| compound | symmetry | functional | computed band-gap energy [eV] |
|---|---|---|---|
| Ag2SiO3 | P212121 | HSE | 2.02 |